Simulation summary

When strontium scandate (SrSc<sub>2</sub>O<sub>4</sub>) in C2/m is calculated with DFT (r2SCAN) (remark: doubtful: it includes the strain energy of another functional's geometry), the ΔE<sub>f</sub> is -3.46 eV atom⁻¹.
When In<sub>2</sub>Ga<sub>4</sub>PSb<sub>5</sub> in P3m1 is calculated with DFT (r2SCAN), the ΔE<sub>f</sub> is -0.23 eV atom⁻¹.
We ran DFT (r2SCAN) on Ti3C2Si in P63/mmc and found that its ΔE<sub>f</sub> is -0.97 eV atom⁻¹.
When ordered In<sub>0.5</sub>Al<sub>0.5</sub>P<sub>0.5</sub>Sb<sub>0.5</sub> in R3m is calculated with MACE-MPA-0 (machine-learned potential), the ΔE<sub>f</sub> is -0.18 eV atom⁻¹.